First-principles data

The (110) face of indium tin selenide InSn3Se4 [P4/mmm] (14.8 Å thick film) was studied in LDA, where its vacuum work function equals 4.45 eV.